DFT results

formula, system, functional, remark, initial-state Ga 1s binding energy relative to the average for gallium in the defect-free film [eV], "Ga 1s binding energy shift without final-state effects, relative to the same atom in the absence of the defect [eV]"
amorphous InGaZnO₄, "Ga atom (bonded to 4 O; 3.90 Å from the defect) at an O vacancy (charge +2; the missing O was bonded to 1 In and 2 Zn; nearest metals In at 2.2 Å, Zn at 2.4 Å, Zn at 2.5 Å, Ga at 2.7 Å and Ga at 2.8 Å)", r2SCAN meta-GGA, "not checked against measurements; a learned potential made the glass; without the cell's charged background, about 0.2 eV higher per unit of positive charge; with the core hole its sign may differ", 0.50, 0.11